We ran DFT (r2SCAN) on neutral carbon at an interstitial site in rhombohedral Sb (32-atom simulation cell) and found that its density of states within about 0.4 eV of the Fermi level is 0.266 states/eV per atom.
We ran PET-OMat-S (machine-learned potential) on CaAg [R-3m] and found that its longitudinal speed of sound in a polycrystal is 3.395 km/s, its transverse speed of sound in a polycrystal is 1.714 km/s and its elastic Debye temperature is 193.8 K.
We ran DFT (r2SCAN) on a neutral C vacancy (site 1 of 3) in SnSi4C5 [I-4m2] (50-atom cell) and found that its theoretical widest gap near the Fermi level is 1.072 eV and its theoretical gap between filled and empty levels is 0.188 eV.
We ran WC on the (110) surface plane of beta-GaCo (4.1 Å thin film) (remark: doubtful: it includes the strain energy of another functional's geometry) and found that its surface energy is 2.06 J/m2.
We ran PBE+D3 on the (100) surface plane of ordered Sn0.5Ge0.5O2 [Cmmm] (6.5 Å thin film) and found that its electron affinity is 6.95 eV.
When a neutral Na interstitial in Na5Cd2As3 [I4/mmm] (30-atom cell, from the pure elements) is calculated with LAK (remark: doubtful: it includes the strain energy of another functional's geometry), the formation energy is 1.04 eV.
When vanadium on the tungsten site in C11b WSi2 (11.1% V doping) is calculated with DFT (PBE), the lattice constant a is 3.222 Å, the lattice constant c is 7.873 Å, the mean distance from the doped site to its 10 nearest neighbours is 2.600 Å and the change in volume per atom is -0.605 %.
When the (111) surface plane of Ir2P [Fm-3m] (12.9 Å thin film) is calculated with PET-OMat-S (machine-learned potential), the surface energy is 1.92 J/m2.